LDA (VWN) run on Ni-Ag-Cu compound NiAg2Cu5 (space group Pmmm, #47), Vac_{Ni}^0 center, 32-atom host supercell finished: electronic density of states near the Fermi level (within about 0.4 eV) = 0.415 states/eV per atom
r2SCAN+SOC run on Pd-Ni-Cu-Ga compound PdNiCuGa (space group I-4m2, #119), Si_{Ga} center, 1 of 8 replaced finished: electronic density of states near the Fermi level (within about 0.4 eV) = 0.328 states/eV per atom
HSE06 run on Cr23C6 (space group Fm-3m), Au substituting for Cr (4-fold site), 1 in 23 finished: electronic density of states near the Fermi level (within about 0.4 eV) = 0.525 states/eV per atom
BEEF-vdW run on Ag-Cu compound Ag7Cu (space group I4/mmm, #139) finished: electronic density of states near the Fermi level (within about 0.4 eV) = 0.274 states/eV per atom
PBEsol run on Ti3Nb2W2N7 (titanium niobium tungsten nitride) (space group P3m1, #156), Hf_{W} center (site 2 of 2), 12.5% Hf doping finished: electronic density of states near the Fermi level (within about 0.4 eV) = 0.396 states/eV per atom
PBEsol run on SrYO4 (strontium yttrium oxide) (space group C2/m, #12) finished: electronic density of states near the Fermi level (within about 0.4 eV) = 0.707 states/eV per atom, isotropic shear modulus μ (Hill approximation) = 22.79 GPa, E_VRH = 61.74 GPa, maximum zone-centre vibrational frequency of the computational cell = 1036 1/cm, Poisson's ratio νH in the Hill approximation = 0.354, longitudinal acoustic velocity (polycrystalline average) = 4.666 km/s
AM05 run on LaRh2ZnSi (lanthanum rhodium zinc silicide) (space group P4/nmm, #129), H_{i}^0 center, 30-atom host supercell finished: electronic density of states near the Fermi level (within about 0.4 eV) = 0.448 states/eV per atom
HSE06 run on Ti3AlN2 (space group P63/mmc) finished: electronic density of states near the Fermi level (within about 0.4 eV) = 0.365 states/eV per atom
PBEsol run on W4Os8Ga3Sn (space group I4/mmm) finished: electronic density of states near the Fermi level (within about 0.4 eV) = 0.719 states/eV per atom
r²SCAN run on Zr2PdSb3 (zirconium palladium antimonide) (space group P-4m2, #115), Vac_{Pd}^0 center, 24-atom host supercell finished: electronic density of states near the Fermi level (within about 0.4 eV) = 0.472 states/eV per atom
r2SCAN+SOC run on Ni-Au-Sn compound Ni2AuSn4 (space group R-3m, #166), Zn_{Au} center, 1 of 4 replaced finished: electronic density of states near the Fermi level (within about 0.4 eV) = 0.364 states/eV per atom
r2SCAN+SOC run on SrAu2In (space group R-3m), Zn substituting for In, 1 in 8 finished: electronic density of states near the Fermi level (within about 0.4 eV) = 0.435 states/eV per atom